DFT results

Crystal, Space group, experiment, Theory, Result
NaGdPt6B2, P6/mmm, -, r2SCAN, magnetic moment per atom 0.00 μ_B/atom
Mn4NF5, Cmmm, -, r2SCAN+U, largest site-resolved magnetic moment 4.25 Bohr magnetons; magnetization 0.00 T; ferromagnetic stabilization energy relative to the lowest competing magnetic order -70 meV per magnetic atom
Sr₂ScNbO₆ (strontium scandium niobium oxide), Fm-3m, -, r2SCANh, magnetic moment per atom 0.00 μ_B/atom
ordered In₀.₅Al₀.₅S, I4/mcm, -, "r2SCAN, harmonic", "lowest Γ-point optical phonon frequency (r2SCAN, negative if imaginary) -68 cm⁻¹; maximum Γ-point phonon frequency ω_max (r²SCAN, no non-analytic term correction) 496 cm⁻¹; r2SCAN minimum phonon frequency ω_min over cell-doubling modes (< 0 if imaginary) -52 cm⁻¹; largest-magnitude imaginary frequency in the r2SCAN phonon spectrum (shown as negative, 0 if none) -68 cm⁻¹; max. phonon freq. (r2SCAN) 496 cm⁻¹"
CsKV2Cl6, Pmmn, -, r2SCAN+rVV10, magnetic moment per atom 0.00 μ_B/atom
PbSe (lead selenide), P4/nmm, "PbSe (Fm-3m): formation enthalpy = -24.6 kcal/mol, or -0.533 eV/atom (298 K)", r2SCAN, formation energy per atom -0.51 eV/atom
Ni₉O₁₀ (nickel oxide), Pmmm, -, r2SCAN+U, magnetic moment per atom 0.00 μ_B/atom
LiH₂PO₄·H₂O, P1, -, r2SCAN+D4, magnetic moment per atom 0.00 μ_B/atom
Cs₃Ni₂F₇ (cesium nickel fluoride), Cmmm, -, r2SCAN+U, density ρ 4.98 g cm⁻³
calcite (CaCO₃), -, -, "diffusion Monte Carlo on cohesion (with LDA's fixed nodes, against r2SCAN)", DMC correction to E_coh -0.10 eV/atom
CdFeF₄ (cadmium iron fluoride), P2/c, -, r2SCAN+U, atomic volume 12.5 Å³/atom
CeCo₂B₂N, I4/mmm, -, r2SCAN, density ρ 7.68 g cm⁻³; energy above the convex hull of competing phases 55 meV/atom; E_coh 5.84 eV/atom; total DOS at the Fermi energy 0.49 per eV per atom